Relaxed structures from a DFT study of Al on Zr's site next to W on Hf's site in HfZrO4 (Pc); polar orthorhombic phase, Hf and Zr in alternate (001) planes

They can include metastable forms, forms that only their symmetry keeps from distorting, and reference structures, such as a clean host or a free molecule. Many lattices were held, and may come from another functional. Learned potentials proposed many of the starting structures, and made any amorphous part.

A supercell with the defect (1 Al, 23 Hf, 96 O, 1 W and 23 Zr atoms, charge +2, net moment 1 μB), relaxed in HSE06:
144
Lattice="-5.2731 -10.1022 5.0861 -5.25 5.0511 -10.1482 5.2808 -5.0511 -10.1641" pbc="T T T"
Al -0.381 -1.144 -17.527
O -1.402 -4.899 -16.472
O -1.429 0.117 -16.491
O -0.709 -2.189 -15.953
Hf -2.448 -6.25 -15.219
Hf 0.175 -3.852 -15.22
Hf -2.457 -1.212 -15.211
O -3.808 -5.24 -13.955
O -1.18 -4.879 -13.959
O -3.801 -0.189 -13.951
O -1.189 0.187 -13.968
O -1.874 -7.27 -13.468
O -4.517 -7.926 -13.447
O -4.54 -2.867 -13.435
O 0.722 -2.864 -13.428
O -1.908 -2.184 -13.421
Zr -2.754 -8.91 -12.664
Zr -5.393 -6.254 -12.682
Zr -0.123 -6.21 -12.674
Zr -2.774 -3.869 -12.678
Zr 2.497 -3.864 -12.685
Zr -0.142 -1.193 -12.689
Zr -2.74 1.16 -12.748
O -4.16 -10.318 -11.601
O -1.416 -9.95 -11.434
O -4.028 -5.23 -11.394
O 1.245 -5.227 -11.404
O -1.396 -4.866 -11.4
O 3.887 -4.869 -11.39
O -4.035 -0.058 -11.392
O -1.411 0.236 -11.395
O -3.35 -7.933 -10.878
O -5.99 -7.284 -10.901
O -0.72 -7.263 -10.895
O -3.361 -2.798 -10.899
O 1.91 -2.837 -10.903
O -5.981 -2.197 -10.874
O -0.719 -2.169 -10.863
O -3.302 2.402 -10.787
Hf -2.457 -11.29 -10.177
Hf -5.083 -8.977 -10.216
Hf 0.21 -8.901 -10.132
Hf -2.433 -6.236 -10.14
Hf 2.907 -6.224 -10.095
Hf -5.064 -3.866 -10.139
Hf 0.207 -3.865 -10.148
Hf -2.439 -1.145 -10.123
Hf -5.151 1.183 -10.139
O -3.829 -10.278 -8.962
O -1.179 -9.929 -8.906
O -3.802 -5.222 -8.873
O 1.519 -5.211 -8.88
O -1.163 -4.877 -8.88
O -3.802 -0.002 -8.872
O -6.423 0.188 -8.863
O -1.165 0.194 -8.869
O 4.254 -4.995 -8.825
O -6.42 -4.868 -8.835
O -1.914 -12.289 -8.398
O -4.56 -7.924 -8.376
O 0.754 -7.894 -8.356
O -1.908 -7.244 -8.364
O 0.725 -2.868 -8.357
O -4.521 -2.818 -8.384
O -7.176 -2.181 -8.363
O -1.928 -2.158 -8.354
O 3.46 -7.266 -8.284
O -7.167 -7.23 -8.327
O -4.743 2.502 -8.319
Zr -0.154 -11.292 -7.611
Zr -2.786 -8.923 -7.64
Zr 2.482 -8.934 -7.584
Zr -5.378 -6.264 -7.61
Zr -0.144 -6.234 -7.59
Zr -2.773 -3.856 -7.601
Zr 2.512 -3.862 -7.592
Zr -8.072 -3.84 -7.617
Zr -5.41 -1.196 -7.579
Zr -0.131 -1.202 -7.616
Zr -2.735 1.187 -7.524
O -4.043 -10.271 -6.363
O 1.21 -10.285 -6.331
O -1.421 -9.923 -6.341
O -9.276 -5.296 -6.326
O -4.093 -5.19 -6.322
O 1.199 -5.226 -6.321
O -6.802 -4.976 -6.271
O -1.433 -4.872 -6.317
O -4.046 -0.156 -6.337
O -1.412 0.165 -6.334
O -0.726 -12.324 -5.822
O -3.405 -7.861 -5.845
O 1.899 -7.917 -5.802
O -0.733 -7.262 -5.807
O 1.921 -2.854 -5.795
O -8.642 -2.847 -5.85
O -3.352 -2.826 -5.808
O -6.005 -2.258 -5.838
O -0.713 -2.199 -5.804
O -3.361 2.187 -5.799
O -6.042 -7.182 -5.692
Hf 0.184 -13.997 -5.053
Hf -2.438 -11.287 -5.082
Hf -5.068 -8.937 -5.064
Hf 0.171 -8.934 -5.067
W -7.709 -6.204 -5.09
Hf -2.444 -6.235 -5.056
Hf 0.176 -3.872 -5.063
Hf -2.448 -1.175 -5.058
Hf -5.034 -3.841 -5.017
O -8.792 -5.123 -4.017
O -6.367 -4.973 -3.851
O -3.818 -10.266 -3.832
O -1.19 -9.942 -3.801
O -3.762 -5.203 -3.785
O -1.158 -4.881 -3.784
O -3.822 -0.174 -3.803
O -1.189 0.184 -3.812
O -7.353 -7.195 -3.42
O -1.903 -12.318 -3.311
O -4.573 -7.908 -3.291
O -1.916 -7.244 -3.278
O -4.53 -2.858 -3.254
O 0.745 -2.865 -3.263
O -1.904 -2.189 -3.303
Zr -0.152 -1.187 -2.56
Zr -2.775 -8.927 -2.526
Zr -5.363 -6.226 -2.517
Zr -0.139 -6.247 -2.514
Zr -2.752 -3.842 -2.498
O -4.046 -10.278 -1.263
O -1.414 -9.925 -1.235
O -4.059 -5.218 -1.243
O -1.413 -4.875 -1.223
O -6.052 -7.314 -0.831
O -0.724 -2.234 -0.795
O -3.381 -7.882 -0.745
O -3.323 -2.844 -0.677
Hf -2.443 -11.286 0.021
Hf -5.089 -8.929 -0.005
Hf -2.462 -6.241 0.017
O -3.83 -10.27 1.257
O -3.821 -5.227 1.28
O -4.561 -7.911 1.764
